{"compound": "WMo2ReS8", "space_group": "Pmm2", "system": "uniaxial strain ε = -1.5% along [001]", "method": "PBE+D3(BJ)", "longest distance from S to its first shell of neighbours [Å]": 2.424, "mean transverse strain [%]": 0.272}
{"compound": "HfP2S6", "space_group": "Fdd2", "system": "-0.5% (001) biaxial strain", "method": "DFT-r2SCAN", "longest distance from S to its first shell of neighbours [Å]": 2.031, "strain normal to the (001) plane [%]": 0.194}